formula & space group & theory & result \\
\hline
Sc$_{3}$Pt$_{4}$Sn$_{4}$ & Immm & r²SCAN & interband ε2 (0.5 eV) 27; interband ε2 (0.75 eV) 22; interband ε2 (1 eV) 15; interband ε2 (1.25 eV) 22; interband ε2 (1.5 eV) 27; interband ε2 (2 eV) 19 \\
TiTaNi$_{6}$ & P$\bar{6}$m2 & r²SCAN & interband ε2 (3 eV) 24; interband ε2 (5 eV) 9.5 \\
MgPd8 & I4/mmm & r²SCAN & interband ε2 (0.5 eV) 75; interband ε2 (0.75 eV) 53; interband ε2 (1 eV) 41; interband ε2 (1.25 eV) 33; interband ε2 (1.5 eV) 27; interband ε2 (2 eV) 18 \\
Ti$_{5}$Co$_{4}$In & P4/mmm & r²SCAN & interband ε2 (3 eV) 24; interband ε2 (5 eV) 11 \\
RhPt$_{4}$In & C2/m & r²SCAN & interband ε2 (3 eV) 12; interband ε2 (5 eV) 5.5 \\
VW4Mo3 & Immm & r²SCAN & interband ε2 (3 eV) 24; interband ε2 (5 eV) 24 \\
YbCu2Si2 & I4/mmm & r²SCAN & interband ε2 (3 eV) 11; interband ε2 (5 eV) 8.7 \\
AgAuZn & Imm2 & r²SCAN & interband ε2 (0.5 eV) 17; interband ε2 (0.75 eV) 22; interband ε2 (1 eV) 32; interband ε2 (1.25 eV) 17; interband ε2 (1.5 eV) 11; interband ε2 (2 eV) 4.5 \\
Sc$_{5}$Pt$_{4}$Al & P4/mmm & r²SCAN & interband ε2 (3 eV) 6.2; interband ε2 (5 eV) 17 \\
Sc$_{5}$PtCu$_{4}$ & P4/mmm & r²SCAN & interband ε2 (3 eV) 6.8; interband ε2 (5 eV) 11 \\
Nb3Rh & Pm-3n & r²SCAN & interband ε2 (3 eV) 17; interband ε2 (5 eV) 13 \\
AgCu2AsTe4 & I-42m & r²SCAN+rVV10 & interband ε2 (0.5 eV) 44; interband ε2 (0.75 eV) 27; interband ε2 (1 eV) 12; interband ε2 (1.25 eV) 8.1; interband ε2 (1.5 eV) 6.2; interband ε2 (2 eV) 14 \\